PtIrNi (space group P3m1, #156) by SevenNet-0 (machine-learned potential) -> shear modulus (Hill average) 66.08 GPa, Young's modulus (Hill average) 183.0 GPa, elastic constant C11 398.1 GPa, elastic constant C12 249.6 GPa, elastic constant C13 180.4 GPa, elastic constant C33 371.5 GPa
Ba4O3 (space group R-3m), at 2 GPa by DFT (r2SCAN) -> density of states within about 0.2 eV of the Fermi level 0.349 states/eV per atom
ordered NiGe1.5Si0.5 (space group Aem2, #39) by MS-B86bl -> density of states within about 0.4 eV of the Fermi level 0.348 states/eV per atom
Ca4N2Se (space group Cmcm, #63), external pressure of 15 GPa by hybrid DFT (HSE06) -> calculated band gap 1.90 eV